- ZrRa<sub>4</sub>O<sub>6</sub> (12-32) in R-3c, No. 167: r2SCAN meta-GGA surface energy 0.7 J/m²
- V<sub>2</sub>Bi<sub>24</sub>O<sub>41</sub> in P222, No. 16, Sn at the vanadium position: the study of a defect (r²SCAN, along one configuration coordinate) width of the defect's emission band at half its height, at 300 K 0.55 eV, defect's Huang-Rhys factor 17.2
- IrNi<sub>3</sub>Zr<sub>4</sub> in Pmm2, No. 25, neutral vacancy on the Ni sublattice, Ni-rich: DFT-LDA defect formation energy 1.8 eV
- NdSe2 in P21/c: r²SCAN+rVV10 (remark: 4f levels left out) calculated band gap 0.1 eV
- Ag5InSn in C2/c, (100) surface, slab: large: r2SCAN meta-GGA adsorption energy of H by r2SCAN 0.22 eV, adsorption energy of CO by r2SCAN -0.41 eV, adsorption energy of H less that of CO by r2SCAN 0.64 eV
- lambda-Fe<sub>2</sub>Mo: r2SCAN meta-GGA shear modulus 107 GPa, Young's modulus 273 GPa
- double perovskite TaLa<sub>2</sub>LiO<sub>6</sub>: r2SCAN meta-GGA net moment 0.0 μB per atom
- luzonite-type GaIn<sub>3</sub>As<sub>4</sub> in P-43m, No. 215: r²SCAN+rVV10 volume 27 Å³ per atom
- PdK<sub>2</sub>S<sub>2</sub> in Immm, No. 71: HSE06 hybrid DFT calculated least direct gap 2.79 eV, calculated band gap with spin-orbit coupling 2.24 eV
- MoGeAs (20-1) in C2/m, No. 12: r2SCAN meta-GGA surface energy 1.0 J/m²
- AlAs: r²SCAN+rVV10 surface energy of the lowest termination of (001) 1.332 J/m²
- Fe8Ni in I4/mmm, (110) surface: r2SCAN meta-GGA surface energy 2.5 J/m²
- Cu15AgGa4 in P4/mmm: r2SCAN meta-GGA density 9.05 g/cm³, energy above competing phases 31 meV/atom, cohesive energy 3.68 eV/atom, states at Fermi level 0.31 per eV per atom
- Bi<sub>2</sub>GaTe in P4/mmm, No. 123: r²SCAN+rVV10 volume 30 Å³ per atom
- MgZrIn in Amm2: r2SCAN meta-GGA shear modulus 52 GPa, Young's modulus 129 GPa
- IrTi<sub>5</sub> in Cmmm, No. 65: DFT (PBEsol) volume 16 Å³ per atom